Computed values

In4Se5S3 (Cm), Cm order with 33% unlike pairs by rVV10 => heat of formation -0.4 eV atom⁻¹
MgTaCu4 (F-43m) by LAK => DOS within ~0.2 eV of E_F 0.572 states/eV per atom